Formula, System, Theory, Remark, Oxygen K-edge photoabsorption cross section at peak 1 of 3 [Mb], "σ_peak (O K-edge, 2nd of 3 peaks) [Mb]", "O K-edge XAS peak height (absolute cross section, 3rd of 3 peaks) [Mb]"
amorphous InGaZnO4 (cooled at 270 K/ps), "O atom (neighbours Ga at 1.83 Å (which has 4 O), In at 2.10 Å (5 O), In at 2.30 Å (5 O)), defect-free, quenched sample 3, 1 eV broadening, energy scale calibrated to ZnO's measured peak", LAK with a full core hole on r2SCAN geometries, not checked against measurements; a learned potential made the glass, 0.84, 0.99, 0.59